First-principles data

* sphalerite TeZn, hydrogen interstitial neighboring substitutional chlorine on the tellurium site, charge 0, C2v symmetry, local vibrational mode: the 3rd highest of 4, a bend or wag of H across its bonds to Zn and Zn: r²SCAN deuterium isotopic shift Δν in the harmonic approximation (D substituted for the defect H) -162.6 cm⁻¹, harmonic frequency ratio r = ω(H)/ω(D) for deuterium substitution of the defect's hydrogen 1.406
* 2H-WSe2 (P63/mmc), O on Se's site next to O on Se's site, 2H polytype, at the measured lattice, charge 0, D3h symmetry, local vibrational mode: the 4th highest of 4, shared by the defect's O and O, 2-fold degenerate: r²SCAN harmonic wavenumber shift Δν̃ of the doubly ¹⁸O-labeled defect relative to the ¹⁶O/¹⁶O defect -25.9 cm⁻¹
* rutile GeO₂, oxygen vacancy neighboring substitutional nitrogen on the oxygen site, charge +4, C1 but nearly Cs symmetry, local vibrational mode: the highest of 2, mainly a stretch of O-N: r²SCAN (remark: its lab check passed, but had no case like this) harmonic wavenumber shift Δν for ¹⁵N-for-¹⁴N substitution at the defect's nitrogen atom -21.5 cm⁻¹, ¹⁶O → ¹⁸O isotope shift of the harmonic frequency for an O atom 1.31 Å from the defect N atom -33.6 cm⁻¹
* monoclinic ZrO2 (P21/c), Al on Zr's site next to Si on Zr's site, charge -1, C1 symmetry, local vibrational mode: the highest of 3: r²SCAN (remark: its lab check passed, but had no case like this) change in harmonic wavenumber when the defect's silicon-28 atom is replaced by silicon-30 -10.4 cm⁻¹